At the ωB97X-D3(BJ) level, gaseous WF5(NiPr2) (name: (diisopropylamido)pentafluorotungsten) shows a largest F-W-N angle of 176 degrees.